DFT results

* Al2NP (R3m), (11-20) surface, 8.7 Å film: LAK (remark: doubtful: it includes the strain energy of another functional's geometry) surface formation energy 0.48 J/m^2
* Zn$_{2}$CuAu (Pmmn), (100) surface, 11.0 Å film: PET-OMAD-S (machine-learned potential) surface formation energy 1.04 J/m^2
* AuMgCa$_{2}$ (P4/mmm), (110) surface, 5.1 Å film: sX-LDA (remark: doubtful: it includes the strain energy of another functional's geometry) surface formation energy 0.58 J/m^2
* AlCuPd$_{2}$ (I4/mmm), (100) surface, 10.0 Å film: MS0 (remark: doubtful: it includes the strain energy of another functional's geometry) surface formation energy 1.80 J/m^2
* Cd$_{2}$BeSeTe$_{2}$ (Imm2), (010) surface, 4.3 Å film: r2SCAN surface formation energy 0.26 J/m^2
* W$_{5}$Ta$_{4}$ (P$\bar{3}$m1), (10$\bar{1}$0) surface, 15.7 Å film: SOGGA (remark: doubtful: it includes the strain energy of another functional's geometry) surface formation energy 3.80 J/m^2
* GaNiLa$_{2}$Si$_{2}$ (Imm2), (100) surface, 8.3 Å film: r2SCAN surface formation energy 1.32 J/m^2
* YCaO$_{2}$Cl (C2/m), (010) surface, 5.9 Å film: LDA (remark: doubtful: it includes the strain energy of another functional's geometry) surface formation energy 0.97 J/m^2
* Nb$_{5}$Te (Cmmm), (010) surface, 13.7 Å film: r²SCAN+SOC (remark: doubtful: it includes the strain energy of another functional's geometry) surface formation energy 2.88 J/m^2
* AlZnMg$_{3}$ (C2/m), (001) surface, 8.3 Å film: LDA (remark: doubtful: it includes the strain energy of another functional's geometry) surface formation energy 0.88 J/m^2
* NiCoAs (F$\bar{4}$3m), (110) surface, 9.5 Å film: r²SCAN+rVV10 surface formation energy 1.75 J/m^2
* PdFeYSi$_{2}$ (I$\bar{4}$m2), (100) surface, 5.9 Å film: PBEsol+SOC (remark: doubtful) surface formation energy 2.09 J/m^2
* Ga$_{2}$CoMg (P2$_{1}$/c), (010) surface, 3.6 Å film: LDA (remark: doubtful: it includes the strain energy of another functional's geometry) surface formation energy 1.45 J/m^2
* Ca5Au4Ge (P4/mmm), (110) surface, 7.5 Å film: r²SCAN+SOC (remark: doubtful: it includes the strain energy of another functional's geometry) surface formation energy 0.71 J/m^2
* Ni$_{3}$Pd (P4/mmm), (110) surface, 5.5 Å film: MEAM (force field) surface formation energy 1.84 J/m^2
* Ti2V2Mn (I4/mmm), (110) surface, 8.5 Å film: PET-OMat-S (machine-learned potential) surface formation energy 2.06 J/m^2
* SnAuCa$_{4}$N$_{2}$ (Amm2), (010) surface, 8.7 Å film: PET-MAD-S 1.6 (machine-learned potential) surface formation energy 1.09 J/m^2
* BiSb$_{3}$Te$_{6}$ (Imm2), (100) surface, 4.3 Å film: HISS (remark: doubtful: it includes the strain energy of another functional's geometry) surface formation energy 0.08 J/m^2
* Sr$_{8}$N$_{4}$O (F$\bar{4}$3m), (001) surface, 16.2 Å film: mBEEF (remark: doubtful: it includes the strain energy of another functional's geometry) surface formation energy 0.44 J/m^2
* W$_{3}$TiN$_{4}$ (Imm2), (100) surface, 7.1 Å film: SevenNet-0 (machine-learned potential) surface formation energy 1.43 J/m^2
* Pb$_{6}$MgS$_{7}$ (C2/m), (100) surface, 12.9 Å film: LAK (remark: doubtful: it includes the strain energy of another functional's geometry) surface formation energy 0.24 J/m^2
* Zn$_{3}$Zr$_{2}$Hf (P4/mmm), (110) surface, 11.6 Å film: HSE06 (remark: doubtful: it includes the strain energy of another functional's geometry) surface formation energy 1.92 J/m^2
* IrFeYSi$_{2}$ (I$\bar{4}$m2), (100) surface, 6.0 Å film: HSE06 (remark: doubtful: it includes the strain energy of another functional's geometry) surface formation energy 1.68 J/m^2
* HgScRbBr$_{6}$ (P312), (11$\bar{2}$0) surface, 7.1 Å film: PBEsol surface formation energy 0.08 J/m^2
* In$_{4}$Rh (P4/mmm), (001) surface, 17.9 Å film: WC (remark: doubtful: it includes the strain energy of another functional's geometry) surface formation energy 0.64 J/m^2
* Ir$_{4}$ScY$_{3}$ (P4/mmm), (110) surface, 9.3 Å film: PET-OMat-S (machine-learned potential) surface formation energy 1.40 J/m^2
* Cu$_{2}$Ag (I4/mmm), (110) surface, 5.7 Å film: mBEEF (remark: doubtful: it includes the strain energy of another functional's geometry) surface formation energy 1.07 J/m^2
* Hf2NiC (Cmcm), (001) surface, 6.7 Å film: PBEsol surface formation energy 2.71 J/m^2
* Zn$_{5}$Pd (Amm2), (110) surface, 4.6 Å film: PBEsol surface formation energy 1.01 J/m^2
* IrPTe (Pca2$_{1}$), (010) surface, 12.1 Å film: LDA (remark: doubtful: it includes the strain energy of another functional's geometry) surface formation energy 1.11 J/m^2
* Ti$_{2}$Zr$_{2}$CN$_{3}$ (R3m), (11$\bar{2}$0) surface, 7.8 Å film: PET-OMat-S (machine-learned potential) surface formation energy 2.55 J/m^2
* RuY$_{6}$Sb$_{2}$ (P$\bar{6}$2m), (10$\bar{1}$0) surface, 7.0 Å film: WC (remark: doubtful: it includes the strain energy of another functional's geometry) surface formation energy 1.08 J/m^2